DFT results

| Compound | Symmetry | Case | Functional | Remark | Theoretical widest band gap in the vicinity of the Fermi level [eV] | Theoretical gap between the highest occupied and lowest unoccupied levels [eV] | M_tot per cell [μB] | Maximum spin magnetic moment on a single atom [μB] |
|---|---|---|---|---|---|---|---|---|
| BaV₂F₆ | P-31m | neutral vacancy on the fluorine sublattice, 27-atom cell | HSE12 | not the ground state | 2.617 | 2.617 | 19 | 2.507 |